DFT results

A Pt dopant on an In site in cubic indium nitride (substituted fraction x = 1/27) was studied in LDA (remark: doubtful: it includes the strain energy of another functional's geometry), where its substitution energy equals 3.74 eV.
In substituting for Sc (site 2 of 2) in Sc2S3 (Fddd) (1 in 16) was studied in GGA-PBEsol, where its substitution energy equals 3.98 eV.
Within GGA-PBEsol, a Bi dopant on a Si site (next to 6 Ti) in WTi₅C₄Si₂ (P3m1) (substituted fraction x = 1/8) is found to have a substitution energy of 1.35 eV.
Pd substituting for Co (11-fold site) in Co3Zn2Ge2 (R-3m) (1 in 12) was studied in LDA (remark: doubtful: it includes the strain energy of another functional's geometry), where its substitution energy equals -0.15 eV.
Te substituting for As in B4P2AsSb (P-4m2) (1 in 8) was studied in TM (remark: doubtful: it includes the strain energy of another functional's geometry), where its substitution energy equals 2.24 eV.
An Ag dopant on an In site in Pd₉In₂Sb (P4/mmm) (substituted fraction x = 1/8) was studied in PET-OMat-S (machine-learned potential), where its substitution energy equals 1.74 eV.
Within r²SCAN+SOC, an In dopant on a Mo site (3-fold site) in HfMoCN (P31m) (substituted fraction x = 1/9) (remark: doubtful: it includes the strain energy of another functional's geometry) is found to have a substitution energy of 1.66 eV.
A Ca dopant on a Na site in Cs₂NaYbCl₆ (Fm-3m) (substituted fraction x = 1/4) was studied in MACE-MPA-0 (machine-learned potential), where its substitution energy equals -4.95 eV.
Within r²SCAN+D3(BJ), a S dopant on a Te site (site 5 of 5) in MgCd₄Te₅ (R3m) (substituted fraction x = 1/20) (remark: doubtful: it includes the strain energy of another functional's geometry) is found to have a substitution energy of -0.58 eV.
A Sn dopant on a Si site in stannite-type Cu₂ZnSiTe₄ (substituted fraction x = 1/4) was studied in vdW-DF3-opt1 (remark: doubtful: it includes the strain energy of another functional's geometry), where its substitution energy equals -0.22 eV.
Ag substituting for Mn in MnBiVO5 (P1) (1 in 4) was studied in r²SCAN+rVV10 (remark: doubtful: it includes the strain energy of another functional's geometry), where its substitution energy equals 3.47 eV.
Within MACE-MPA-0 (machine-learned potential), Cu substituting for Ni in BaNi2Al9 (P6/mmm) (1 in 4) is found to have a substitution energy of 1.33 eV.
Within PET-OMat-S (machine-learned potential), a N dopant on a B site in YRh₃B₂ (P6/mmm) (substituted fraction x = 1/12) is found to have a substitution energy of 2.52 eV.
Within OFR2, N substituting for O in ScGeO (P4/nmm) (1 in 8) (remark: doubtful: it includes the strain energy of another functional's geometry) is found to have a substitution energy of 3.51 eV.
Within r²SCAN, a Ni dopant on a Ru site in Ta₂RuCo₅ (Cmmm) (substituted fraction x = 1/4) is found to have a substitution energy of -0.27 eV.
A Hg dopant on an In site in blue gold (AuIn₂) (substituted fraction x = 1/16) was studied in r²SCAN, where its substitution energy equals 0.50 eV.
Within r²SCAN+rVV10, a Pt dopant on a Ni site in TiNiP (Pnma) (substituted fraction x = 1/8) (remark: doubtful: it includes the strain energy of another functional's geometry) is found to have a substitution energy of 0.54 eV.
A Pt dopant on an In site in indium(III) sulfide (In₂S₃) (R-3c) (substituted fraction x = 1/12) was studied in LDA (remark: doubtful: it includes the strain energy of another functional's geometry), where its substitution energy equals 1.30 eV.
Within GGA-PBEsol, Cu substituting for Au in HfAuIn (P-6m2) (1 in 12) is found to have a substitution energy of 0.56 eV.
Within r²SCAN-L, a Na dopant on a Sr site in SrAg₅ (F-43m) (substituted fraction x = 1/4) (remark: doubtful: it includes the strain energy of another functional's geometry) is found to have a substitution energy of 0.77 eV.
A Sc dopant on an Y site in YNiIn (P31m) (substituted fraction x = 1/9) was studied in r²SCAN+SOC (remark: doubtful: it includes the strain energy of another functional's geometry), where its substitution energy equals 0.21 eV.
Hf substituting for Nb (site 3 of 4) in Ta2Nb4As3P3 (P1) (1 in 16) was studied in HSE06, where its substitution energy equals -0.17 eV.
A Sn dopant on a vanadium site in vanadium dioxide(R) (substituted fraction x = 1/8) was studied in r²SCAN, where its substitution energy equals 2.78 eV.
A Cl dopant on a S site (site 1 of 2) in Cd₂SSe (P-1) (substituted fraction x = 1/9) was studied in PBEsol+D3 (remark: doubtful: it includes the strain energy of another functional's geometry), where its substitution energy equals -0.88 eV.
Mo substituting for Ta in TaNbSi (Fmmm) (1 in 12) was studied in r²SCAN, where its substitution energy equals 0.46 eV.
Within SevenNet-0 (machine-learned potential), a Ga dopant on an Al site (site 2 of 4) in ScHf₃Al₈ (Cm) (substituted fraction x = 1/24) is found to have a substitution energy of 0.01 eV.
A Ge dopant on a Sn site in CaMgSn (P4/nmm) (substituted fraction x = 1/8) was studied in vdW-DF2 (remark: doubtful: it includes the strain energy of another functional's geometry), where its substitution energy equals -0.06 eV.
Within r²SCAN, Mo substituting for W in W2C (Pbcn) (1 in 16) is found to have a substitution energy of -0.24 eV.
An Au dopant on a Cd site in sphalerite-type cadmium selenide (substituted fraction x = 1/16) was studied in SCAN+rVV10 (remark: doubtful: it includes the strain energy of another functional's geometry), where its substitution energy equals 2.35 eV.
Within r²SCAN, an As dopant on a Bi site (site 1 of 2) in bismuth dioxide (BiO₂) (Pnna) (substituted fraction x = 1/16) is found to have a substitution energy of 0.70 eV.
Within GGA-PBEsol, an As dopant on a Sb site (site 1 of 3) in Sr₂Ni₃AuSb₄ (C222) (substituted fraction x = 1/12) is found to have a substitution energy of -0.20 eV.
A N dopant on an O site (next to 3 Ni) in Ni₃ZnO₇ (R-3) (substituted fraction x = 1/28) was studied in HSE06, where its substitution energy equals 3.77 eV.